Computed values

Within PET-OMAD-S (machine-learned potential), In4GaScSb6 (#25) is found to have a G_VRH of 15.21 GPa, a Hill-averaged Young's modulus of 40.84 GPa, a VRH Poisson's ratio of 0.342, a polycrystalline longitudinal sound velocity of 3.436 km s⁻¹, a transverse acoustic velocity vT in polycrystalline form of 1.683 km s⁻¹ and a Debye temperature derived from elastic moduli of 174.4 K.
Within PET-MAD-S 1.6 (machine-learned potential), CaWF6 (Fm-3m) is found to have a G_VRH of 23.17 GPa, a Hill-averaged Young's modulus of 61.96 GPa and a VRH Poisson's ratio of 0.337.
Hg2SnSiP4 (Aem2) was studied in PET-MAD-S 1.6+D3(BJ) (machine-learned potential), where its G_VRH equals 33.06 GPa, its Hill-averaged Young's modulus equals 85.92 GPa, its ω_max(Γ) of the simulation cell equals 474.0 1/cm, its relative energy E_rel (reference: I-4 ordering) equals 23.70 meV atom⁻¹, its VRH Poisson's ratio equals 0.299 and its polycrystalline longitudinal sound velocity equals 4.355 km s⁻¹.